DFT results

## MoH* → Mo* + H* on Mo(111)
rev-vdW-DF2 results
Mo-H separation at the saddle point for the dissociating bond: 3.06 Å
ν_imag of the transition state (magnitude, slab frozen): 155 1/cm
Bader charge on the adsorbate in the transition state (net): -0.53 e
zero-point energy contribution to the forward activation barrier: -0.05 eV